Calculated properties

individual Cr atom on the (110) surface of Mo by r2SCAN+rVV10 (remark: functionals disagree on its spin) → d(ad–Mo), shortest, most stable site 2.61 Å, had at the global-minimum site (zero at the clean surface's outermost atom) 2.06 Å, Bader charge at the lowest-energy site 0.27 e, adatom spin moment magnitude (Hirshfeld) at the preferred adsorption site 4.01 Bohr magnetons
interstitial O at the 180° domain wall on (010) in polar orthorhombic (Pca21) HfO2, sign-flipped tetragonal distortion, zero polar-layer shift, Pbca-like at the wall, q = -2, defect at x = 0, y = 0, z = 0.5 of the nonpolar parent cell, areal density 1/(53 Å²) on the wall by r2SCAN+rVV10 (remark: not checked against measurements; the defect partly reverses its neighbours; the defect changes its form as the wall passes; a layer can be half reversed, so the wall's places are only nominal; the extra O can hold its layer partly reversed; uncorrected for its images' field, which can attract the wall) → energy of attraction between the defect and the domain wall (negative if they repel) 0.018 eV
Si-substituted rutile TiO2 (1 Si_Ti per 8-f.u. cell), (110) layer locked in plane to the RuO2 lattice, P1 space group, parent rutile cell with b ≥ a by PBEsol on r2SCAN+rVV10 geometries (remark: not checked against measurements; for one orientation of the dopants) → ⟨Z*aa⟩ of Ti 6.02 e, mean Born effective charge Z*bb of Ti 6.04 e, average c-axis Born charge of titanium 6.79 e, ⟨Z*aa⟩ of Si 4.90 e, mean Born effective charge Z*bb of Si 4.85 e, average c-axis Born charge of silicon 5.32 e
amorphous phase of In-Ga-Zn-O with 1:3:6 cation stoichiometry, O atom (neighbours Ga at 1.84 Å (which has 4 O), Ga at 1.88 Å (4 O), Zn at 1.98 Å (4 O); 3.63 Å from the defect) at an O vacancy (charge 0; the missing O was bonded to 2 Ga and 1 Zn; nearest metals Ga at 1.3 Å, Ga at 1.3 Å, Zn at 3.0 Å, Zn at 3.0 Å and Zn at 3.5 Å), 1 eV line broadening, absolute energy scale set by the measured peak of ZnO by LAK with a full core hole on r2SCAN geometries (remark: not checked against measurements; a learned potential made the glass; includes a lasting rearrangement of the glass) → X-ray absorption cross-section σ at O K-edge peak 1 of 3 1.13 Mb, O K-edge XAS intensity at the top of peak 2 of 3 (as a cross section) 1.05 Mb, σ_peak (O K-edge XAS, peak 3 of 3) 0.46 Mb
the aqueous cleavage of the Ge-Si bond of Ge(OSiH3)(SiH3)2-SiH3 (a cluster model of SiGe under its native oxide) by HF2⁻, 3 further explicit waters, etchant at 1 mol/L, associative path by ωB97M-V/SMD//B3LYP-D4 (remark: this method missed its lab check; ωB97M-V's barriers for Ge and SiGe are far above those from measured etch rates) → electronic part (gas phase) of the Gibbs activation barrier at 25 °C 34.8 kJ/mol, solvation contribution to the Gibbs free energy of activation (implicit solvent, 25 °C) 56.7 kJ/mol, ZPE contribution to ΔG‡ at 25 °C 0.6 kJ/mol, finite-temperature enthalpy correction to the Gibbs free energy barrier (without ZPVE) at 25 °C 0.6 kJ/mol, −TΔS contribution to ΔG‡ at 25 °C 52.9 kJ/mol
the reaction CCC* → C2* + C* on Ru/Si-terminated CsCl-type RuSi(110) by r2SCAN+rVV10//rev-vdW-DF2 (remark: not checked against measurements) → energy of reaction with all species adsorbed separately 0.31 eV
amorphous InGaZnO4, H atom (neighbours In at 1.78 Å (which has 5 O), In at 2.31 Å (5 O); nearest O at 2.51 and 2.66 Å) at an O vacancy holding one H (charge +1; as H on metal; the missing O was bonded to 1 In, 1 Ga and 1 Zn; nearest metals In at 1.9 Å, Ga at 2.3 Å, Zn at 2.4 Å, In at 2.8 Å and In at 3.4 Å) by HSE06 on r2SCAN geometries (remark: such values missed their lab check, which had only other elements; a learned potential made the glass) → ²H quadrupolar coupling constant (C_Q) 0.053 MHz, η (EFG) 0.33
the transition state of the gas-phase reaction C6H5NH2 + Si(NH2)(OSiH3)3 → NH3 + Si(OSiH3)3(NHC6H5), singlet path; second reactant: a molecular model of an amino group on oxide; surface modeled: silicon oxynitride by ωB97X-D3(BJ) → length of the forming Si–N bond 1.92 Å, Mayer bond order of the developing silicon–nitrogen bond 0.77
α-cristobalite SiO2(101) surface with a single-silanol density of 4.9 nm⁻², reaction O-Ru(C5H5)* + HCOOH → O-Ru(O2CH)* + CpH (co-reactant's ligand exchange; following O-H* + RuCp2 → O-Ru(C5H5)* + CpH; the grafted Ru is bonded to one O and one OH of the surface), 1.63 nm² surface cell by HSE06-D3(BJ)//r2SCAN+rVV10 (remark: not checked against measurements) → adsorption energy of the reactant before it reacts (negative values mean binding) -0.97 eV
the gas-phase dissociation TMDSO⁺ → (CH3)2SiHOSi(CH3)2⁺ + H, parent molecule: 1,1,3,3-tetramethyldisiloxane by ωB97M-V//ωB97X-D3(BJ) (remark: not checked against measurements) → 0 K dissociation energy 0.36 eV
fragmentation of surface-bound Ir(acac)(CO)2 into Ir(CO)2 and acac adsorbates on iridium (211), acac: acetylacetonate by rev-vdW-DF2 (remark: the barrier may be too low, as DFT didn't follow the whole path) → Ir-O bond length in the transition state (breaking bond) 2.85 Å, magnitude of the imaginary frequency at the transition state in the rigid-slab approximation 42 cm-1, net charge on the adsorbate at the saddle point (Bader partitioning) -0.47 e, ZPE difference between transition state and initial state -0.01 eV
amorphous Ga-Zn mixed oxide with a molar Ga-to-Zn ratio of 5:1, Ga atom (neighbours O at 1.82, 1.84, 1.85 and 1.85 Å; nearest metal Ga at 3.09 Å; 3.67 Å from the defect) at an O vacancy holding one H (charge 0; as H on metal; the missing O was bonded to 3 Ga; nearest metals Ga at 1.6 Å, Ga at 1.8 Å, Ga at 2.3 Å, Ga at 3.4 Å and Ga at 3.5 Å) by HSE06 on r2SCAN geometries (remark: a learned potential made the glass; this form is never the stable one in HSE06) → l = 0 component of the spin population in the atom's PAW augmentation sphere 0.003 electrons, l = 1 projected spin population in the atom's PAW augmentation sphere 0.003 electrons, l = 2 spin population in the atom's PAW augmentation sphere 0.001 electrons
O-vacancy defect near the interface of an amorphous Al2O3 film on amorphous In3GaZn2O8, 4-coordinated site (all Al) in amorphous Al2O3, 5.2 Å away from interface 1 by HSE06 hybrid DFT (remark: one site in one model) → total spin magnetisation in charge state +1 1 Bohr magnetons, minimum Al–Al distance across the vacancy (q = +1) 2.92 Å, largest Hirshfeld-projected spin on any one atom, an Al atom, charge state +1 0.33 Bohr magnetons
isolated slab with 8 metal-atom layers built from bulk ferroelectric Pca21 Hf0.5Zr0.5O2 in the (001) orientation, [001] polar axis, layer-by-layer Hf/Zr ordering, O → 2 F exchange on both faces (2 per face per 26 Å²), faces assigned by as-cut polarity by r2SCAN+rVV10 (remark: not checked against measurements; the film left that phase as it relaxed, and what it became depends on the search) → mean Bader charge of the cations in cation layer 7 from the face the polarization points toward 2.66 e, mean Bader charge of the cations in cation layer 8 from the face the polarization points toward 2.77 e
gas-phase oxidative addition of SiH2Cl2 to Ru(CO)4 to form RuH(SiHCl2)(CO)4 by ωB97X-D3(BJ) → Ru Hirshfeld charge (product) 0.16 e
bare Co(0001) surface, ordered monolayer of the alkyne C6H10 (R-C≡CH → RCC* + ½ H2, R = butyl), areal density 4.76 nm⁻², 1-molecule supercell by rev-vdW-DF2 (remark: this kind of calculation missed its lab check; such tilts were far too large) → tilt angle of the tails relative to the surface normal 35 °